Calculated properties

amorphous HfO$_2$ with an OH density of 6.7 nm⁻², functionalized through Ru(chd)(CO)$_3$ → Ru(chd)(CO)$_2$* + CO, chd = cyclohexadiene, reaction Ru(chd)(CO)2* + H2 → RuH(CO)2(chd·H)* (and then RuC8H10O2 leaves to the gas), surface cell area 1.19 nm² | rev-vdW-DF2//r2SCAN+rVV10 (remark: not checked against measurements; a higher saddle may lie on the way; a lower path may exist; one patch of a glass that a learned potential made) | activation barrier (from the adsorbed state): 0.73 eV | transition-state energy (relative to the separated reactants): 0.64 eV